compound, method, bandgap calculated with G0W0 [eV], experiment
monoclinic In2Ge2O7, G0W0@r²SCAN, 4.61, band gap 4.43 eV